Calculated properties

We ran HSE06 hybrid DFT on CsLuHgTe₃ in Cmcm and found that its computed direct band gap is 1.67 eV. We ran r2SCAN+U on Mn₃Br₅ in Pm and found that its V/N is 28.0 Å³ per atom. When Tl₂Cu₃Pd₂PtO₈ in C2/c is calculated with r2SCAN+rVV10, the computed direct band gap is 0.44 eV. We ran r2SCANh on BiScO₃ (bismuth scandate) in Pnma and found that its net magnetic moment μ is 0.00 Bohr magnetons per atom. We ran r2SCAN+rVV10 on LaBi2O4Cl in P4/mmm (no spin) and found that its ΔHf is -2.24 eV/atom. When CoCrO(AsO₄) in C2/c is calculated with r2SCAN+U, the net magnetic moment μ is 0.00 Bohr magnetons per atom. We ran r2SCAN meta-GGA on K₂Ti₂Sb₂O in I4/mmm and found that its largest atomic magnetic moment is 0.57 μB, its μ_0M_s is 0.00 T, its absolute spin polarisation at the Fermi level is 0.0 % and its FM stabilisation energy against the most favourable competing order is -15 meV per magnetic atom. When Cs₂RbTaS₄ in P2₁/c is calculated with HSE06 hybrid DFT, the V/N is 36.0 Å³ per atom.